First-principles data

Compound	Symmetry	Method	Result
tetragonal Y2MgAu3Al4	P-4m2	DFT (r2SCAN)	real part of the dielectric function at 633 nm -0.07; optical dielectric constant (imaginary part, 633 nm) 12
trigonal GdYCBr2	P3m1	r2SCAN+rVV10	mean Gd Bader volume 16.6 Å³; mean Y Bader volume 14.5 Å³; mean C Bader volume 20.9 Å³; mean Br Bader volume 34.0 Å³